Simulation summary

crystal; space group; theory; result
orthorhombic AgNa3S2; Ibam; r²SCAN+SOC; "hole-band spin splitting 0.00 meV; coefficient α of the SOC-induced valence-band spin splitting 0.00 eV Å; magnitude of the conduction-band spin splitting 0.00 meV; conduction-band spin-splitting coefficient α 0.00 eV Å"
tetragonal Al2CaSe4; I422; r²SCAN+SOC; "hole-band spin splitting 11 meV; magnitude of the conduction-band spin splitting 2 meV"
triclinic C6H12O14P2Zn; P-1; r²SCAN+SOC; "hole-band spin splitting 0.00 meV; coefficient α of the SOC-induced valence-band spin splitting 0.00 eV Å; magnitude of the conduction-band spin splitting 0.00 meV; conduction-band spin-splitting coefficient α 0.00 eV Å"
triclinic C18H30CdN4O6S2; P-1; r²SCAN+SOC; "hole-band spin splitting 0.00 meV; coefficient α of the SOC-induced valence-band spin splitting 0.00 eV Å; magnitude of the conduction-band spin splitting 0.00 meV; conduction-band spin-splitting coefficient α 0.00 eV Å"
rhombohedral In3BiK4O8; R-3m; r²SCAN+SOC; "hole-band spin splitting 0.00 meV; coefficient α of the SOC-induced valence-band spin splitting 0.00 eV Å; magnitude of the conduction-band spin splitting 0.00 meV; conduction-band spin-splitting coefficient α 0.00 eV Å"
NASICON-type SrTi4P6O24; -; r²SCAN+SOC; "hole-band spin splitting 0.00 meV; coefficient α of the SOC-induced valence-band spin splitting 0.00 eV Å; magnitude of the conduction-band spin splitting 0.00 meV; conduction-band spin-splitting coefficient α 0.00 eV Å"
trigonal InZnBiF6; P312; r²SCAN+SOC; "hole-band spin splitting 0.00 meV; magnitude of the conduction-band spin splitting 1000 meV"
orthorhombic NiSiSe; Pca2_1; r²SCAN+SOC; "hole-band spin splitting 33 meV; magnitude of the conduction-band spin splitting 4 meV"
C32H32N2; P-1; r²SCAN+SOC; "hole-band spin splitting 0.00 meV; coefficient α of the SOC-induced valence-band spin splitting 0.00 eV Å; magnitude of the conduction-band spin splitting 0.00 meV; conduction-band spin-splitting coefficient α 0.00 eV Å"
trigonal Ag6BrCl5; P3m1; r²SCAN+SOC; "hole-band spin splitting 0.00 meV; magnitude of the conduction-band spin splitting 0.00 meV"
monoclinic potassium tetratitanate; C2/m; r²SCAN+SOC; "hole-band spin splitting 0.00 meV; coefficient α of the SOC-induced valence-band spin splitting 0.00 eV Å; magnitude of the conduction-band spin splitting 0.00 meV; conduction-band spin-splitting coefficient α 0.00 eV Å"
2H-TaLiSe2; P6_3/mmc; r²SCAN+SOC; "hole-band spin splitting 0.00 meV; coefficient α of the SOC-induced valence-band spin splitting 0.00 eV Å; magnitude of the conduction-band spin splitting 0.00 meV; conduction-band spin-splitting coefficient α 0.00 eV Å"
rhombohedral LuH2Br; R-3m; r²SCAN+SOC; "hole-band spin splitting 0.00 meV; coefficient α of the SOC-induced valence-band spin splitting 0.00 eV Å; magnitude of the conduction-band spin splitting 0.00 meV; conduction-band spin-splitting coefficient α 0.00 eV Å"
x-calcium orthosilicate; -; r²SCAN+SOC; "hole-band spin splitting 0.00 meV; coefficient α of the SOC-induced valence-band spin splitting 0.00 eV Å; magnitude of the conduction-band spin splitting 0.00 meV; conduction-band spin-splitting coefficient α 0.00 eV Å"
scheelite-type yttrium orthotantalate; -; r²SCAN+SOC; "hole-band spin splitting 0.00 meV; coefficient α of the SOC-induced valence-band spin splitting 0.00 eV Å; magnitude of the conduction-band spin splitting 0.00 meV; conduction-band spin-splitting coefficient α 0.00 eV Å"
Ba4Ta2O9; C2/c; r²SCAN+SOC; "hole-band spin splitting 0.00 meV; coefficient α of the SOC-induced valence-band spin splitting 0.00 eV Å; magnitude of the conduction-band spin splitting 0.00 meV; conduction-band spin-splitting coefficient α 0.00 eV Å"
Li2SiTe3; Cmc21; r²SCAN+SOC; "hole-band spin splitting 18 meV; coefficient α of the SOC-induced valence-band spin splitting 0.28 eV Å; magnitude of the conduction-band spin splitting 9 meV"
monoclinic YS2H2Cl; P2_1/m; r²SCAN+SOC; "hole-band spin splitting 0.00 meV; coefficient α of the SOC-induced valence-band spin splitting 0.00 eV Å; magnitude of the conduction-band spin splitting 0.00 meV; conduction-band spin-splitting coefficient α 0.00 eV Å"
orthorhombic silver copper selenide; Pnma; r²SCAN+SOC; "hole-band spin splitting 0.00 meV; coefficient α of the SOC-induced valence-band spin splitting 0.00 eV Å; magnitude of the conduction-band spin splitting 0.00 meV; conduction-band spin-splitting coefficient α 0.00 eV Å"
triclinic C16H11NO3; P-1; r²SCAN+SOC; "hole-band spin splitting 0.00 meV; coefficient α of the SOC-induced valence-band spin splitting 0.00 eV Å; magnitude of the conduction-band spin splitting 0.00 meV; conduction-band spin-splitting coefficient α 0.00 eV Å"
body-centered tetragonal lithium boronitride; -; r²SCAN+SOC; "hole-band spin splitting 0.00 meV; coefficient α of the SOC-induced valence-band spin splitting 0.00 eV Å; magnitude of the conduction-band spin splitting 0.00 meV; conduction-band spin-splitting coefficient α 0.00 eV Å"
monoclinic ordered Ga0.5Al0.5S; C2/c; r²SCAN+SOC; "hole-band spin splitting 0.00 meV; coefficient α of the SOC-induced valence-band spin splitting 0.00 eV Å; magnitude of the conduction-band spin splitting 0.00 meV; conduction-band spin-splitting coefficient α 0.00 eV Å"
triclinic C16H28Cu4I4N4O2S2; P-1; r²SCAN+SOC; "hole-band spin splitting 0.00 meV; coefficient α of the SOC-induced valence-band spin splitting 0.00 eV Å; magnitude of the conduction-band spin splitting 0.00 meV; conduction-band spin-splitting coefficient α 0.00 eV Å"
tetragonal ordered Cs0.5Rb0.5CaSb; P4mm; r²SCAN+SOC; "hole-band spin splitting 0.00 meV; magnitude of the conduction-band spin splitting 0.00 meV"